Computed values

orthorhombic Li3NaK2Cs2Te4 (Fmm2, #42) | PBEsol | energy of formation -1.04 eV per atom
trigonal LaBaNaBr6 (P3, #143) | MS2 (remark: doubtful: it includes the strain energy of another functional's geometry) | energy of formation -2.18 eV per atom